DFT results

Calculations on the reaction acac* + NH3* → Hacac* + NH2* on Mo(111) (Hacac: acetylacetone (enol), acac: acetylacetonate) with harmonic transition-state theory on optB88-vdW//rev-vdW-DF2 (remark: the same calculation in rev-vdW-DF2 missed its lab check on barriers) yield a log₁₀(k1/s⁻¹), forward step, per site with θ = 1 for each adsorbed reactant, T = 200 °C of 1.5, a log₁₀(k1/s⁻¹), forward step, per site with θ = 1 for each adsorbed reactant, T = 300 °C of 3.3, a log₁₀(k1/s⁻¹), forward step, per site with θ = 1 for each adsorbed reactant, T = 400 °C of 4.5 and a base-10 logarithm of the per-site reverse rate constant in s⁻¹ at 300 °C and unit coverages of 7.5. Calculations on gaseous [BCl2(OiPr)]2 with PBE0-D3(BJ) yield a dipole moment of 0.00 D, an E_HOMO of -8.39 eV, a theoretical ΔE_HOMO-LUMO of 8.17 eV, a zero-point vibrational correction of 563.5 kJ/mol, a S° at T = 298 K of 539 J/(mol K) and a harmonic wavenumber of the most intense infrared absorption of 989 cm⁻¹. Calculations on interstitial N in wurtzite GaN (P63mc) (charge 0, spin 1/2, about Cs symmetry, nucleus: Ga with 4 N at 1.97 to 2.07 Å, 3.41 Å from the atom with the most spin) with DD-PBE0 on HSE06 geometries (remark: the isotropic part lacks core polarization) yield an isotropic hf interaction constant a of ⁶⁹Ga of -13.8 MHz and a ⁶⁹Ga anisotropic hyperfine parameter b (A∥ = a + 2b) of 0.06 MHz. Calculations on an In atom (bonded to 5 O; to 6 O without the defect; 2.44 Å from the defect) at an O vacancy holding two H (charge +2; as one H on metal and a hydroxyl; the missing O was bonded to 3 In and 1 Ga; nearest metals Ga at 1.9 Å, In at 2.3 Å, In at 2.4 Å, In at 2.6 Å and In at 3.5 Å) in amorphous InGaZnO4 with a low mass density of 5.53 g cm⁻³ with HSE06 on r²SCAN geometries (remark: such values missed their lab check, which had only other elements; a learned potential made the glass; includes a lasting rearrangement of the glass) yield an indium-115 quadrupolar coupling C_Q of -238 MHz. With r²SCAN on RPBE geometries, we obtain for Cr on Fe's site at the 1/2⟨111⟩ edge dislocation in Fe (Im-3m) (Burgers vector 1/2⟨111⟩, line along ⟨112⟩, glide plane (110), one defect per 7.0 Å of line) (remark: this method missed its lab check; relaxed with another moment than this method's; only the best place tried, as it's hardly bound or is repelled; functionals differ widely in iron) a segregation energy to the dislocation, sign chosen so that positive means attraction of 0.04 eV. With transition-state theory on r²SCAN+rVV10, we obtain for the reaction O-H* + GaMe3 → O-GaMe2* + CH4 (GaMe3 = trimethylgallium) on a-HfO2 slab with 6.7 surface OH per nm² (1.19 nm² slab cell, gas phase at 10 Pa) (remark: this method missed its lab check on sticking probabilities; one patch of a glass that a learned potential made) an Arrhenius activation energy of the reaction from the adsorbed state at 250 °C of 0.42 eV, a log10(ν / s⁻¹) of the reaction out of the adsorbed state at 250 °C of 12.1, a log k (base 10, k in s⁻¹) for the surface reaction from the adsorbed state at 250 °C of 8.1, a log10 of the reverse rate constant in s⁻¹ at 250 °C of -5.1 and a log10 of the reaction probability per surface collision at 250 °C of -0.2. With PBEsol ΔSCF on r²SCAN+rVV10 geometries, we obtain for a Cl atom (in BCl2; bonded to B) of the adsorbed product of the step BCl3 → BCl2* + Cl* on uncovered (111) face of iridium (0.98 nm⁻² coverage) (remark: not checked against measurements; the product may have lower forms) a Cl 2p3/2 binding energy plus the adsorbate-free surface's work function minus the 2p3/2 binding energy of Cl bonded to B in gaseous BCl3 of -2.84 eV. Calculations on a Ga atom (bonded to 4 O; 2.46 Å from the defect) at an O vacancy holding two H (charge +2; as one H on metal and a hydroxyl; the missing O was bonded to 3 In and 1 Zn; nearest metals Zn at 1.9 Å, In at 2.0 Å, In at 2.3 Å, In at 2.9 Å and Zn at 3.7 Å) in amorphous In-Ga-Zn oxide (In:Ga:Zn = 1:1:2) with r²SCAN (remark: not checked against measurements; a learned potential made the glass; without the cell's charged background, about 0.2 eV higher per unit of positive charge; with the core hole its sign may differ) yield a Ga 1s binding energy shift in the initial-state approximation, relative to the Ga mean in the pristine film of 0.12 eV and an initial-state ΔBE(Ga 1s) vs. the same atom without the defect of 0.19 eV.